First-principles data

* ordered Hf<sub>0.5</sub>Zr<sub>0.5</sub>O<sub>2</sub> (Pc), Rh dopant on a Hf site, polar orthorhombic phase, Hf and Zr in alternate (001) planes, charge -2, spin 1/2, about C1 symmetry, nucleus: O with 2 Zr at 2.05 to 2.17 Å and 1 Hf at 2.09 Å, 2.64 Å from the atom with the most spin: PBEsol on HSE06 geometries isotropic ¹⁷O hyperfine coupling a -22.7 MHz, axial ¹⁷O hyperfine coupling b (A∥ = a + 2b) -5.05 MHz, net spin on the atom (in its Voronoi cell) 0.039 electrons
* monoclinic HfO2 (P21/c), Nb on Hf's site next to S on O's site, charge 0, spin 1/2, on the O site with 3 Hf at a mean 2.08 Å, about C1 symmetry, nucleus: O with 1 Nb at 2.11 Å and 3 Hf at 2.15 to 2.24 Å, 2.11 Å from the atom with the most spin, the lower in isotropic coupling's size of 2 such: PBEsol on HSE06 geometries isotropic ¹⁷O hyperfine coupling a 0.19 MHz, axial ¹⁷O hyperfine coupling b (A∥ = a + 2b) -3.01 MHz, quadrupole coupling eQVzz/h of ¹⁷O 1.02 MHz, net spin on the atom (in its Voronoi cell) 0.025 electrons